## hexagonal SnAl<sub>2</sub> (P6<sub>2</sub>22)
RPBE results
density of states within about 0.2 eV of the Fermi level: 0.515 states/eV per atom